Computed values

* Lu4AuTa11O36 (P-1): DFT (r2SCAN) enthalpy of formation -3.04 eV/atom
* PtGe₂Te₂I₂Cl₂ (#164), germanium-site copper (CuGe): a hydrogen-like model (on r²SCAN+rVV10's band mass) (remark: a hydrogen-like estimate) Cu acceptor level above the valence band maximum 0.01 eV, distance of the deepest charge transition level from the closer band edge 0.01 eV
* Hg4CdTe5 (Ima2): r²SCAN+rVV10 enthalpy of formation -0.16 eV/atom
* orthorhombic Cu₂CdGeS₄: DFT (r2SCAN) enthalpy of formation -0.52 eV/atom
* PaB₂C (#141), isolated Cu solute atom: DFT (r2SCAN) E_sol(Cu) 1.25 eV, solution energy of Cu referenced to its chemical potential at saturation 1.25 eV, Cu impurity relaxation volume Ω_rel 7.8 Å^3, enthalpy of solution at saturation relative to that from the pure element 0.00 eV
* intermetallic K₂PtAg₃ (#194): r²SCAN+rVV10 net magnetization 0.00 μB/atom
* La15Pt44B16 (P4): DFT (r2SCAN) mean atomic volume 16.8 Å³ per atom
* beryllium zirconium nitride Be₄ZrN₄ (#13): DFT (r2SCAN) calculated density 3.91 g/cm^3, formation energy ΔEcp relative to the most competing phases 140 meV/atom, cohesion energy 5.68 eV/atom